| compound | space group | method | E_f [eV per atom] |
|---|---|---|---|
| tetragonal GaCuGe2P4 | I-42m, #121 | HSE06+D3 | -0.21 |
| tetragonal CoLaSi3 | I4mm, #107 | r²SCAN | -0.62 |
| rhombohedral HfAcN2 | R-3m, #166 | r²SCAN | -1.56 |
| triclinic ReMo5AsTe7 | P-1, #2 | r²SCAN | -0.23 |